Compound & Symmetry & System & Method & Result \\
\hline
Cd2HgSe5Zn2 & R3m & - & DFT-LDA & calculated band gap 0.00 eV \\
AgCl2Li & I-42d & sulfur atom occupying a chlorine lattice site, site fraction 1/16 & r2SCAN meta-GGA & lattice constant c 11.00 Å; mean distance from the doped site to its 4 nearest neighbours 2.382 Å; change in volume per atom -1.167 % \\
Cu2HgIn2S5 & Cm & - & MACE-MPA-0 (machine-learned potential) & formation energy -0.42 eV per atom \\
Mo3Ti5 & Pmm2 & tantalum atom occupying a titanium lattice site (site 1 of 4), site fraction 1/20 & MACE-MPA-0 (machine-learned potential) & substitution energy -0.21 eV \\
Ga4PAs2Sb & I-4 & - & optB88-vdW & volume 24.9 Å³ per atom \\
CaPtAs & P-6m2 & neutral Pt-on-As antisite, 24-atom cell & LAK & density of states within about 0.4 eV of the Fermi level 0.460 states/eV per atom \\
HfO6Pt2(10-11) surface & P-31m & d_slab = 12.5 Å & r2SCAN+D3(BJ) & ionization potential 6.21 eV \\
SrCa8Mg4 & C2/m & Hf substituting for Ca (14-fold site), 1 in 16 & r2SCAN+SOC & density of states within about 0.4 eV of the Fermi level 1.013 states/eV per atom \\